Simulation summary

B2GP-PLYP-D3(BJ)//ωB97X-D3(BJ) predicts that the gas-phase dissociative ionization e⁻ + Ru(PhEt)(dmbd) → Ru(dmbd) + PhEt⁺ + 2 e⁻ (PhEt: ethylbenzene, dmbd: 2,3-dimethylbutadiene) (remark: not checked against measurements) has a 0 K thermochemical limit for the reaction of 12.27 eV. ωB97M-V//ωB97X-D3(BJ) gives the C$_2$H$_3$F⁺ + H + 2e⁻ channel in electron ionization of gaseous CH$_3$CHF (parent molecule: 1-fluoroethyl radical) (remark: not checked against measurements) a 0 K thermochemical limit for the reaction of 11.62 eV. PBE0-D3(BJ)//ωB97X-D3(BJ) gives the gas-phase ion-pair formation e⁻ + TeCl(OiPr) → TeCl⁻ + OiPr⁺ (rearranged) + e⁻ (remark: not checked against measurements) a 0 K thermochemical limit for the reaction of 5.58 eV. ωB97M-V//ωB97X-D3(BJ) gives the gas-phase dissociative electron attachment e⁻ + PMe2(OtBu) → PMe(OtBu)⁻ + CH3 (remark: not checked against measurements) a 0 K thermochemical limit for the reaction of 2.55 eV. r²SCAN-D4//ωB97X-D3(BJ) gives the gas-phase dissociative electron attachment e⁻ + IrO2(OH) → IrO(OH) + O⁻ (remark: not checked against measurements) a 0 K thermochemical limit for the reaction of 3.51 eV. PBE0-D3(BJ)//ωB97X-D3(BJ) gives the gas-phase dissociative ionization e⁻ + TaOCl → TaO⁺ + Cl + 2 e⁻ (remark: not checked against measurements; a ground state's spin is unsure; lacks the spin-orbit correction) a 0 K thermochemical limit for the reaction of 12.41 eV. CCSD(T)//ωB97X-D3(BJ) gives the gas-phase dissociative ionization e⁻ + GeH2(PMe3) → GeH2 + PMe3⁺ + 2 e⁻ (remark: not checked against measurements) a 0 K thermochemical limit for the reaction of 9.28 eV. ωB97M-V//ωB97X-D3(BJ) predicts that the gas-phase dissociative electron attachment e⁻ + SbH2(iPr) → SbH2⁻ + iPr (remark: not checked against measurements) has a 0 K thermochemical limit for the reaction of 0.78 eV. ωB97M-V//ωB97X-D3(BJ) predicts that the gas-phase dissociative ionization e⁻ + ZnMe(OiPr) → Zn(OiPr)⁺ + CH3 + 2 e⁻ (remark: not checked against measurements) has a 0 K thermochemical limit for the reaction of 11.31 eV. ωB97M-V//ωB97X-D3(BJ) gives the gas-phase ion-pair formation e⁻ + HCNH → HNC⁺ + H⁻ + e⁻ (parent molecule: iminomethyl radical) (remark: not checked against measurements) a 0 K thermochemical limit for the reaction of 12.75 eV. ωB97M-V//ωB97X-D3(BJ) gives the gas-phase dissociative electron attachment e⁻ + Hf(CH2SiMe3)Cl3 → Hf(CH2SiMe3)Cl2 + Cl⁻ (remark: not checked against measurements) a 0 K thermochemical limit for the reaction of 1.82 eV. PBE0-D3(BJ)//ωB97X-D3(BJ) gives the gas-phase dissociative electron attachment e⁻ + RhCp(NCMe) → Rh(NCMe) + Cp⁻ (NCMe: acetonitrile) (remark: not checked against measurements) a 0 K thermochemical limit for the reaction of 1.31 eV.